DFT results

ScAu6Zn (Cm) | HSE (remark: doubtful: it includes the strain energy of another functional's geometry) | formation energy from the elements: -0.32 eV atom⁻¹
tetragonal CeCoSi (P4/nmm) | CHGNet 0.3.0 (machine-learned potential) | atomic volume: 18.1 Å³/atom
cubic MgCa (Pm-3m) | GGA-PBEsol (remark: doubtful) | average Fermi velocity: 5.308 10⁵ m/s | VRH Poisson's ratio: 0.256
tetragonal AlNb4Mo5 (P4/mmm) | r2SCAN+rVV10 | density of states within about 0.2 eV of the Fermi energy: 0.748 states/eV per atom